compound, symmetry, theory, V/N [A^3/atom]
ordered Mg₀.₂₅Zn₀.₇₅SiO₃, C2, rigid-ion Morse (force field), 11.1